Simulation summary

| compound | functional | remark | ΔH<sub>f</sub>(q = 0) vs F<sub>2</sub> gas [eV] |
|---|---|---|---|
| F_ad on free-standing ML 2H-WS<sub>2</sub> at 4% tensile biaxial strain | rev-vdW-DF2 | not checked against measurements | -0.54 |